At the PET-MAD-S 1.6 (machine-learned potential) level, Ti2CSb (space group P63/mmc, no. 194) shows an elastic stiffness constant C44 of 72.18 GPa, a ν_H of 0.252, a polycrystalline longitudinal sound velocity of 5.894 km/s, a polycrystalline shear wave velocity of 3.395 km/s and a Debye temperature from elastic wave velocities of 455.7 K.

According to MACE-MPA-0 (machine-learned potential), YLuO3 (space group R-3) has an elastic stiffness constant C44 of 72.55 GPa, a ν_H of 0.296, a polycrystalline longitudinal sound velocity of 5.727 km/s, a polycrystalline shear wave velocity of 3.083 km/s and a Debye temperature from elastic wave velocities of 422.6 K.

According to EAM (force field), Co3NiCu3 (space group R3m, no. 160) has an elastic stiffness constant C44 of 52.60 GPa, a ν_H of 0.312, a polycrystalline longitudinal sound velocity of 5.086 km/s, a polycrystalline shear wave velocity of 2.660 km/s and a Debye temperature from elastic wave velocities of 393.8 K.

At the MACE-MPA-0 (machine-learned potential) level, Ir3PtGa4 (space group P4/mmm, no. 123) shows an elastic stiffness constant C44 of 31.19 GPa, a ν_H of 0.404, a polycrystalline longitudinal sound velocity of 4.431 km/s, a polycrystalline shear wave velocity of 1.776 km/s and a Debye temperature from elastic wave velocities of 246.0 K.

At the SevenNet-0 (machine-learned potential) level, Mg3Pd4Al2 (space group P-3m1) shows an elastic stiffness constant C44 of 18.83 GPa, a ν_H of 0.430, a polycrystalline longitudinal sound velocity of 4.457 km/s, a polycrystalline shear wave velocity of 1.557 km/s and a Debye temperature from elastic wave velocities of 210.4 K.

At the vdW-DF2 level, Ra2SH2 (space group I4/mmm, no. 139) shows an elastic stiffness constant C44 of 4.90 GPa, a ν_H of 0.342, a polycrystalline longitudinal sound velocity of 2.830 km/s, a polycrystalline shear wave velocity of 1.388 km/s and a Debye temperature from elastic wave velocities of 154.8 K.

According to MACE-MPA-0 (machine-learned potential), FeIr2 (space group P-3m1, no. 164) has an elastic stiffness constant C44 of 121.5 GPa, a ν_H of 0.274, a polycrystalline longitudinal sound velocity of 5.231 km/s, a polycrystalline shear wave velocity of 2.918 km/s and a Debye temperature from elastic wave velocities of 404.0 K.

According to MACE-MPA-0 (machine-learned potential), InGa4P2Sb3 (space group R3m) has an elastic stiffness constant C44 of 23.77 GPa, a ν_H of 0.292, an empirically predicted hardness H_V of 3.984 GPa, a polycrystalline longitudinal sound velocity of 4.238 km/s, a polycrystalline shear wave velocity of 2.298 km/s and a Debye temperature from elastic wave velocities of 253.6 K.

According to HISS, BaZnO2 (space group P3121) has an elastic stiffness constant C44 of 46.08 GPa, a ν_H of 0.321, a polycrystalline longitudinal sound velocity of 5.091 km/s, a polycrystalline shear wave velocity of 2.615 km/s and a Debye temperature from elastic wave velocities of 341.7 K.

According to PBEsol, ordered HgSe0.2Te0.8 (space group Cm, no. 8) (remark: doubtful: it relaxed to a cell whose proportions differ from the given one's by over 8%) has an elastic stiffness constant C44 of 10.11 GPa, a ν_H of 0.362, a polycrystalline longitudinal sound velocity of 2.767 km/s, a polycrystalline shear wave velocity of 1.286 km/s and a Debye temperature from elastic wave velocities of 133.9 K.

At the PET-OMat-S (machine-learned potential) level, HfTa4Si3 (space group I4/mcm, no. 140) shows an elastic stiffness constant C44 of 80.88 GPa, a ν_H of 0.271, a polycrystalline longitudinal sound velocity of 5.113 km/s, a polycrystalline shear wave velocity of 2.866 km/s and a Debye temperature from elastic wave velocities of 374.4 K.

According to PET-OMat-S (machine-learned potential), Hf2CrN3 (space group I4/mmm, no. 139) has an elastic stiffness constant C44 of 96.11 GPa, a ν_H of 0.268, a polycrystalline longitudinal sound velocity of 6.010 km/s, a polycrystalline shear wave velocity of 3.384 km/s and a Debye temperature from elastic wave velocities of 504.6 K.